DFT results

At the LAK on r²SCAN geometries level, a Zn atom (bonded to 4 O; 3.49 Å from the defect) at an O vacancy holding two H (charge 0; as two H on metals; the missing O was bonded to 1 Ga and 3 Zn; nearest metals Zn at 1.6 Å, Ga at 2.0 Å, Zn at 2.2 Å, Zn at 2.3 Å and Ga at 3.3 Å) in amorphous Ga-Zn oxide (Ga:Zn = 1:5) (remark: such values missed their lab check; a learned potential made the glass) shows a quadrupole coupling C_Q of ⁶⁷Zn of 21.3 MHz.
According to r²SCAN with semicore states, a Zn atom (bonded to 4 O at 1.92 to 1.99 Å) in In-Ga-Zn oxide (amorphous, 1:3:6 metal atomic ratio) (defect-free, quenched sample 5) (remark: such values missed their lab check; a learned potential made the glass) has a quadrupole coupling C_Q of ⁶⁷Zn of -18.7 MHz.
According to LAK on r²SCAN geometries, a Zn atom (bonded to 3 O and 1 H; to 4 O without the defect; 1.89 Å from the defect) at an O vacancy holding one H (charge +1; as H on metal; the missing O was bonded to 1 In, 1 Ga and 2 Zn; nearest metals Ga at 1.8 Å, Zn at 2.2 Å, In at 2.5 Å, Zn at 2.9 Å and Ga at 3.2 Å) in In-Ga-Zn oxide (amorphous, 1:1:2 metal atomic ratio) (remark: such values missed their lab check; a learned potential made the glass) has a quadrupole coupling C_Q of ⁶⁷Zn of 31.9 MHz.
According to LAK on r²SCAN geometries, a Zn atom (bonded to 4 O; 3.56 Å from the defect) at an O vacancy holding two H (charge 0; as two H on metals; the missing O was bonded to 1 Ga and 3 Zn; nearest metals Zn at 1.9 Å, Zn at 2.0 Å, Zn at 2.5 Å, Ga at 3.2 Å and Zn at 3.3 Å) in In-Ga-Zn oxide (amorphous, 2:1:3 metal atomic ratio) (remark: such values missed their lab check; a learned potential made the glass) has a quadrupole coupling C_Q of ⁶⁷Zn of 19.4 MHz.
At the r²SCAN with semicore states level, a Zn atom (bonded to 4 O at 1.95 to 2.04 Å) in amorphous In-Zn mixed oxide with a molar In-to-Zn ratio of 1:5 (defect-free, quenched sample 3) (remark: such values missed their lab check; a learned potential made the glass) shows a quadrupole coupling C_Q of ⁶⁷Zn of 15.9 MHz.
At the r²SCAN with semicore states level, a Zn atom (bonded to 4 O at 1.86 to 2.08 Å) in In-Ga-Zn oxide (amorphous, 1:3:2 metal atomic ratio) (defect-free, quenched sample 6) (remark: such values missed their lab check; a learned potential made the glass) shows a quadrupole coupling C_Q of ⁶⁷Zn of -21.8 MHz.
At the r²SCAN level, a Zn atom (neighbours O at 1.95, 2.00, 2.00 and 2.13 Å; H at 1.86 Å; nearest metal Zn at 2.95 Å; 1.86 Å from the defect) at interstitial H (charge -1; as H on metal; nearest metals Zn at 1.9 Å, In at 1.9 Å, Zn at 2.2 Å, Zn at 2.5 Å and Zn at 3.2 Å) in In-Ga-Zn oxide (amorphous, 1:1:4 metal atomic ratio) (remark: such values missed their lab check; a learned potential made the glass; usually not the lowest form at this charge; includes a lasting rearrangement of the glass) shows a quadrupole coupling C_Q of ⁶⁷Zn of -9.9 MHz and a field-gradient asymmetry η of 0.66.
According to LAK on r²SCAN geometries, a Zn atom (bonded to 4 O; 3.09 Å from the defect) at an O vacancy with one H 2.4 Å away (charge -1; as H on metal; the missing O was bonded to 1 Ga and 2 Zn; the metals nearest to the vacant site are Zn at 1.5 Å, Ga at 1.6 Å, Zn at 1.6 Å, Zn at 3.5 Å and Ga at 3.6 Å) in InGaZnO4 (amorphous, low density, 5.24 g/cm³) (remark: such values missed their lab check; a learned potential made the glass; metals trap two of the electrons, and in HSE06 such forms are almost never as stable as charge +1) has a quadrupole coupling C_Q of ⁶⁷Zn of -17.7 MHz.